Relaxed structures from a DFT study of these cases:
- tetrakis(dimethylamido)molybdenum adsorbed on a full inhibitor layer of butanethiol (bound by BuSH → C4H9S* + ½ H2; 6.1 per nm²) on bare W(110)
- the reaction Mo(NMe2)4 → C8H23MoN4* + H* (by C-H scission; Mo(NMe2)4 = tetrakis(dimethylamido)molybdenum) at a full inhibitor layer of butanethiol (bound by BuSH → C4H9S* + ½ H2; 6.1 per nm²) on bare W(110)
- the reaction [C4H9S]* + Mo(NMe2)4 → NMe2* + [C4H9S]Mo(NMe2)3 (Mo(NMe2)4 = tetrakis(dimethylamido)molybdenum) at a full inhibitor layer of butanethiol (bound by BuSH → C4H9S* + ½ H2; 6.1 per nm²) on bare W(110)
- the reaction Mo(NMe2)4 → Mo(NMe2)3* + NMe2* (Mo(NMe2)4 = tetrakis(dimethylamido)molybdenum) at a full inhibitor layer of butanethiol (bound by BuSH → C4H9S* + ½ H2; 6.1 per nm²) on bare W(110)
- tetrakis(dimethylamido)molybdenum adsorbed on a full inhibitor layer of butanethiol (bound by BuSH → C4H9S* + ½ H2; 6.1 per nm²), less one molecule per cell, on bare W(110)
- the reaction Mo(NMe2)4 → C8H23MoN4* + H* (by C-H scission; Mo(NMe2)4 = tetrakis(dimethylamido)molybdenum) at a full inhibitor layer of butanethiol (bound by BuSH → C4H9S* + ½ H2; 6.1 per nm²), less one molecule per cell, on bare W(110)
- the reaction [C4H9S]* + Mo(NMe2)4 → NMe2* + [C4H9S]Mo(NMe2)3 (Mo(NMe2)4 = tetrakis(dimethylamido)molybdenum) at a full inhibitor layer of butanethiol (bound by BuSH → C4H9S* + ½ H2; 6.1 per nm²), less one molecule per cell, on bare W(110)
- the reaction Mo(NMe2)4 → Mo(NMe2)3* + NMe2* (Mo(NMe2)4 = tetrakis(dimethylamido)molybdenum) at a full inhibitor layer of butanethiol (bound by BuSH → C4H9S* + ½ H2; 6.1 per nm²), less one molecule per cell, on bare W(110)

They can include metastable forms and reference structures, such as a clean host or a free molecule. Learned potentials proposed many of the starting structures, and made any amorphous part.

A slab (C32H72S8W84), relaxed in r2SCAN+rVV10 with the first 42 atoms held:
196
Lattice="12.9382 0 0 -5.9863 11.47 0 0 0 27.5" pbc="T T F"
W 3.862 0.273 6
W 11.586 0.819 6
W 6.373 1.365 6
W 1.159 1.912 6
W 8.883 2.458 6
W 3.669 3.004 6
W -1.545 3.55 6
W 6.179 4.096 6
W 0.965 4.643 6
W 8.69 5.189 6
W 3.476 5.735 6
W -1.738 6.281 6
W 5.986 6.827 6
W 0.772 7.374 6
W 8.497 7.92 6
W 3.283 8.466 6
W -1.931 9.012 6
W 5.793 9.558 6
W 0.579 10.104 6
W -4.635 10.651 6
W 3.09 11.197 6
W 0 0 8.235
W 7.724 0.546 8.235
W 2.51 1.092 8.235
W 10.235 1.639 8.235
W 5.021 2.185 8.235
W -0.193 2.731 8.235
W 7.531 3.277 8.235
W 2.317 3.823 8.235
W 10.042 4.37 8.235
W 4.828 4.916 8.235
W -0.386 5.462 8.235
W 7.338 6.008 8.235
W 2.124 6.554 8.235
W -3.09 7.101 8.235
W 4.635 7.647 8.235
W -0.579 8.193 8.235
W 7.145 8.739 8.235
W 1.931 9.285 8.235
W -3.283 9.832 8.235
W 4.441 10.378 8.235
W -0.772 10.924 8.235
W 3.857 0.275 10.454
W 11.582 0.814 10.484
W 6.376 1.357 10.459
W 1.167 1.913 10.489
W 8.882 2.464 10.465
W 3.682 3.003 10.458
W -1.548 3.559 10.488
W 6.171 4.101 10.46
W 0.958 4.63 10.481
W 8.694 5.185 10.454
W 3.466 5.728 10.496
W -1.745 6.292 10.458
W 5.982 6.825 10.465
W 0.771 7.362 10.496
W 8.487 7.919 10.459
W 3.279 8.459 10.452
W -1.923 9.006 10.46
W 5.8 9.566 10.486
W 0.579 10.1 10.465
W -4.629 10.653 10.465
W 3.093 11.207 10.486
W 7.71 0.555 12.617
W 2.515 1.083 12.623
W 5.016 2.171 12.645
W -0.226 2.675 12.603
W 7.514 3.269 12.644
W 10.032 4.368 12.624
W 4.826 4.928 12.648
W 7.337 5.994 12.646
W 2.163 6.62 12.614
W -3.1 7.089 12.646
W -0.568 8.197 12.648
W 7.159 8.73 12.617
W -3.281 9.811 12.643
W 4.411 10.328 12.621
W -0.785 10.917 12.646
W 4.633 7.627 12.687
W 1.915 9.274 12.687
W 10.211 1.627 12.769
W 2.336 3.805 12.769
W -0.411 5.47 12.769
W 6.954 11.443 12.772
S 0.574 3.998 14.409
S 11.167 0.13 14.507
S 9.052 3.142 14.548
S 4.124 3.463 14.529
S -1.543 6.898 14.53
S 6.379 7.264 14.491
S 0.786 10.654 14.488
S -4.118 11.114 14.544
H 6.608 1.252 15.703
H 8.821 5.223 15.75
H 8.29 8.068 15.707
H 3.804 0.411 15.761
H 5.898 4.512 15.788
H -1.467 8.959 15.786
H 4.59 8.955 15.836
H 3.111 9.854 15.839
C 7.154 0.331 15.93
H 8.224 0.549 15.896
C 7.222 8.126 15.936
H 6.921 9.176 15.907
C 2.735 0.482 15.984
H 2.45 1.537 15.965
C 9.371 4.306 15.986
C 4.829 4.406 15.994
H 10.439 4.538 15.984
H 4.366 5.397 15.967
C -1.046 7.97 15.992
H 0.044 8.038 15.965
C 0.592 4.011 16.254
C 4.845 11.041 16.267
C 4.063 9.752 16.37
H 0.285 1.897 16.486
H -1.189 2.834 16.505
H 1.649 4.018 16.529
H 0.147 4.969 16.537
H 10.311 0.416 16.728
H 5.837 10.965 16.723
C -0.15 2.833 16.854
H 4.992 2.656 17.225
H 7.841 3.46 17.229
H 7.193 6.408 17.22
H -2.656 7.262 17.223
C 6.853 7.451 17.24
H -3.358 10.207 17.227
H -0.337 10.986 17.221
C 0.744 11.164 17.237
C 8.921 3.649 17.275
C 4.551 3.659 17.282
C -1.566 7.372 17.284
H 5.763 7.408 17.336
H 1.209 10.178 17.331
C -3.643 11.266 17.277
H 9.391 2.662 17.362
H 3.472 3.504 17.395
H -1.17 6.356 17.408
H 3.548 7.224 17.371
H 2.052 8.136 17.38
H -4.736 11.275 17.376
C 3.81 9.331 17.816
C 3.017 8.03 17.884
H 4.765 9.214 18.34
H 3.273 10.125 18.346
H 4.057 0.435 18.411
H 8.176 0.755 18.425
H 6.606 1.518 18.379
C -0.1 2.882 18.38
H 6.162 4.519 18.419
H 8.805 5.469 18.421
H 8.531 8.168 18.386
H -1.626 9.205 18.408
H 7.137 9.219 18.431
C 2.966 0.447 18.507
C 7.101 0.542 18.451
H 2.686 1.505 18.532
C 5.078 4.392 18.512
C 9.257 4.475 18.513
H 10.338 4.645 18.544
H 4.66 5.403 18.537
C -1.194 8.203 18.507
C 7.437 8.164 18.456
H -0.108 8.347 18.529
H 12.5 0.768 18.729
H 11.032 1.739 18.741
H 0.946 2.873 18.707
H -0.514 3.837 18.723
H 2.831 7.716 18.914
C -0.854 1.732 19.033
H 5.153 2.652 19.814
H 7.723 3.647 19.81
C 4.745 3.667 19.81
C 8.803 3.814 19.809
H 7.301 6.488 19.833
H -2.734 7.408 19.819
C 6.998 7.537 19.773
C -1.652 7.562 19.811
H -3.161 10.187 19.814
H -0.315 11.135 19.833
C -3.437 11.245 19.809
C 0.757 11.339 19.77
H 9.283 2.842 19.943
H 3.663 3.584 19.943
H -1.182 6.585 19.95
H 5.909 7.567 19.873
H 1.277 10.382 19.871
H -4.52 11.3 19.948
H -0.808 1.788 20.123
H 7.017 0.491 20.624
H 7.428 8.06 20.63
H 3.02 0.248 20.673
H 5.149 4.193 20.677
H 9.047 4.429 20.678
H -1.396 8.181 20.673
